Formula, System, Method, Remark, Most stable defect charge state with the Fermi energy at the amorphous InGaZnO₄ valence-band edge [e]
O vacancy with added N near the amorphous SiO₂/amorphous InGaZnO₄ interface (model 2), "in the amorphous SiO₂, 0.5 Å away from interface 2", HISS, one site in one model; shallow levels aren't counted; the passivant doesn't stay bonded at the defect; includes a wider rearrangement of the stack; a more oxidized form may be more stable, 5